Calculated properties

RhRu₅ (space group Cmmm, No. 65); HSE06; density of states N(E) averaged over approximately EF ± 0.2 eV 0.761 states/eV per atom; isotropic shear modulus μ (Hill approximation) 233.3 GPa; E_Hill 572.1 GPa; Voigt-Reuss-Hill Poisson ratio ν_VRH 0.226; longitudinal wave velocity of the polycrystalline aggregate 7.213 km/s; transverse wave speed cT in a polycrystalline solid 4.290 km/s
TiSn₃S₆Se₂ (space group C2, No. 5); LDA (remark: doubtful: the gap is so narrow that the bands may be crossed or inverted); computed direct band gap 0.145 eV
YbAu₂ (space group P6/mmm, No. 191); PET-OMat-S (machine-learned potential); elastic constant C11 159.4 GPa; elastic constant C12 159.5 GPa; elastic constant C13 48.10 GPa; elastic constant C33 105.9 GPa; elastic constant C44 16.11 GPa
YCuF6 (space group R-3m); PBEsol+SOC; highest spin magnetic moment among all atomic sites 1.064 μ_B; maximum absolute m_orb over all atomic sites 0.085 μ_B
MoRh₂ (space group I4/mmm, No. 139); HSE06; ΘD (elastic) 489.1 K
CH₃SiNO (space group Pnma, No. 62), +2% biaxial strain in the (001) plane; HSE06+BSE; binding energy E_bind of the lowest momentum-direct exciton 3.007 eV; lowest dipole-allowed exciton energy 6.111 eV; refractive index n at 589 nm with electron-hole interaction 1.663
ZrScCu (space group P4/nmm); r²SCAN; ρ 5.643 g/cc; average nearest-neighbor distance 2.822 Å; lattice parameter along the a axis 3.191 Å; c-axis lattice parameter 11.54 Å; ⟨dNN⟩ (Sc site, 8-fold coordination) 2.996 Å
SrP (space group Fm3̄m, No. 225); r²SCAN; density of states N(E) averaged over approximately EF ± 0.2 eV 1.572 states/eV per atom; average Fermi velocity 3.149 10⁵ m/s; energy relative to the C2/m phase 253.7 meV per atom